Simulation summary

LuFe₂CrO₆ in P1 by r2SCAN+U => shear modulus of elasticity 93 GPa, Young's modulus 243 GPa
Li₁₀MnFe₆(AsO₄)(PO₄)₇ in P1 by r2SCAN+U => shear modulus of elasticity 43 GPa, Young's modulus 111 GPa
CuMnSBr in Pmn21 by r2SCAN+U+rVV10 => shear modulus of elasticity 13 GPa, Young's modulus 36 GPa
SmFe₄B in P6/mmm by r2SCAN => shear modulus of elasticity 83 GPa, Young's modulus 210 GPa
TaO₂ in Immm by r2SCAN+rVV10 => shear modulus of elasticity 108 GPa, Young's modulus 268 GPa
GeSi₃ in R3̄ by r2SCAN => shear modulus of elasticity 70 GPa, Young's modulus 164 GPa
SrCu₂O₃ in Cmmm by r2SCAN+U => shear modulus of elasticity 52 GPa, Young's modulus 134 GPa
diamond-cubic Ge in Fd-3m by r2SCAN => shear modulus of elasticity 55 GPa, Young's modulus 132 GPa; vs lab value: shear modulus 52 GPa (300 K), Young's modulus 133 GPa (polycrystal, 298 K)
InRuO₄ in P2₁/c by r2SCAN => shear modulus of elasticity 82 GPa, Young's modulus 218 GPa
LiCa₂Mn₂P₃ in Cmcm by r2SCAN => shear modulus of elasticity 36 GPa, Young's modulus 88 GPa
Zn₂Os₂O₇ in I4₁22 by r2SCAN => shear modulus of elasticity 78 GPa, Young's modulus 203 GPa
LiAlCr₄S₈ in F4̄3m by r2SCAN => shear modulus of elasticity 39 GPa, Young's modulus 100 GPa
CdZn₂S₃ in Cc by r2SCAN => shear modulus of elasticity 28 GPa, Young's modulus 74 GPa
Sc₂₉Ta₈Ag₃₈Al₅ in P4/mmm by r2SCAN => shear modulus of elasticity 41 GPa, Young's modulus 108 GPa
NaMgHgSbTe in P3m1 by r2SCAN+rVV10 => shear modulus of elasticity 16 GPa, Young's modulus 41 GPa
NiSiO₃ in P6̄2m, non-spin-polarized by r2SCAN+U+rVV10 => shear modulus of elasticity 22.8 GPa, Young's modulus 59.2 GPa
Ba₄CeIr₂O₁₂ in R3̄m by r2SCAN => shear modulus of elasticity 51 GPa, Young's modulus 132 GPa
D019 Fe₃Ge by r2SCAN => shear modulus of elasticity 56 GPa, Young's modulus 147 GPa
InSn3Sb in C2/m by r2SCAN+rVV10 => shear modulus of elasticity 23 GPa, Young's modulus 58 GPa
TiCo₆Ga in Fm3̄m by PBEsol => shear modulus of elasticity 71 GPa, Young's modulus 192 GPa
ScZrTa3Os5 in R3m by r2SCAN => shear modulus of elasticity 102 GPa, Young's modulus 270 GPa
Cd₂Nb₂O₆F in Fd3̄m by r2SCAN => shear modulus of elasticity 65 GPa, Young's modulus 169 GPa
Ti₃O₅ in Cm by r2SCAN+U => shear modulus of elasticity 66 GPa, Young's modulus 175 GPa
Mo₂TcO₈ in C2/m by r2SCAN+U => shear modulus of elasticity 26 GPa, Young's modulus 60 GPa